DFT results

compound & symmetry & system & theory & remark & result & experimental value \\
\hline
FeGa$_{3}$ & P4$_{2}$/mnm & Zr$_{Fe}$ defect, 1 in 8 & r2SCAN meta-GGA & - & lattice parameter a 6.269 Å; lattice parameter c 6.704 Å; avg. dopant–NN distance (9 neighbors) 2.617 Å; change in average atomic volume 6.011 % & - \\
CaScSb & P4/nmm & - & GAM & - & mean density of states in a window of roughly ±0.4 eV centred on E$_{F}$ 0.981 states/eV per atom & - \\
BaPdCuSi & R3m & Ag substituting for Cu, 12.5% Ag & r2SCAN meta-GGA & - & mean density of states in a window of roughly ±0.4 eV centred on E$_{F}$ 0.448 states/eV per atom & - \\
AgVF$_{6}$ & P4$_{2}$/mcm & neutral vanadium antisite on the silver site, 32-atom cell & HSE06 hybrid DFT & doubtful: differences from other cells or methods may come from unequal k-meshes, smearings or other settings & maximum local spin moment 1.613 Bohr magnetons & - \\
Ga$_{4}$Al$_{2}$PSb$_{5}$ & P3m1 & - & r2SCAN meta-GGA & - & lattice parameter a 4.251 Å; lattice parameter c 21.08 Å & - \\
vysotskite (PdS) & - & Zn$_{Pd}$ defect (site 3 of 3), 1 in 16 & GAM & - & theoretical occupied-unoccupied gap 0.172 eV & - \\
ZrTaCSn & P-3m1 & O substituting for C (next to 6 Zr), 1 in 8 & r2SCAN meta-GGA & - & mean density of states in a window of roughly ±0.4 eV centred on E$_{F}$ 0.395 states/eV per atom & - \\
Zr$_{4}$O & R$\bar{3}$ & V$_{O}^{0}$ defect (site 1 of 2), 30-atom cell & DFT (PBEsol) & - & mean density of states in a window of roughly ±0.4 eV centred on E$_{F}$ 0.737 states/eV per atom & - \\
Mn$_{4}$Co$_{5}$Pd & P4/mmm & - & DFT (PBEsol) & - & lattice parameter a 2.799 Å; lattice parameter c 14.47 Å; mass per unit volume 9.096 g/cm^3; average nearest-neighbor distance 2.420 Å; Pd–neighbour distance averaged over the 8 closest atoms 2.616 Å & - \\
Cr$_{2}$Fe$_{5}$(101) & I4/mmm & 8.4 Å film & r2SCAN meta-GGA & doubtful & average nearest-neighbor distance 2.427 Å; z$_{max}$ − z$_{min}$ of the slab's atomic positions 7.976 Å; smallest interatomic separation 2.298 Å & - \\
Sr$_{2}$AgZn(110) & P4/mmm & 10.9 Å film & r2SCAN meta-GGA & - & average nearest-neighbor distance 3.218 Å; z$_{max}$ − z$_{min}$ of the slab's atomic positions 8.472 Å; smallest interatomic separation 3.180 Å & - \\
Ti$_{2}$CO & I4$_{1}$/amd & - & DFT (PBEsol) & - & mean density of states in a window of roughly ±0.2 eV centred on E$_{F}$ 0.379 states/eV per atom; Hill shear modulus 167.8 GPa; aggregate Young's modulus Y (VRH) 409.6 GPa; elastic constant C$_{11}$ 572.0 GPa; elastic constant C$_{12}$ 114.0 GPa; elastic constant C$_{13}$ 104.7 GPa & - \\
InSnI3 & R-3 & (11-20) surface, 8.0 Å film & DFT (PBEsol) & - & E$_{vac}$ − E$_{CBM}$ 3.65 eV & - \\
TiNbGaC & P$\bar{6}$m2 & C$_{i}^{0}$ defect, 32-atom cell, from the pure elements & HSE06 hybrid DFT & doubtful: it includes the strain energy of another functional's geometry & formation enthalpy 2.64 eV & - \\
Ga2O3 & Pbcn & (010) surface, 5.0 Å film & r2SCAN meta-GGA & - & theoretical min. direct gap 1.796 eV & bulk Ga2O3 (β, C2/m): smallest direct gap = 4.9 eV (ARPES) \\
La$_{3}$As$_{2}$S & Immm & - & PET-OMat-S (machine-learned potential) & without LO-TO splitting & highest optical phonon frequency at Γ 209 cm-1 & - \\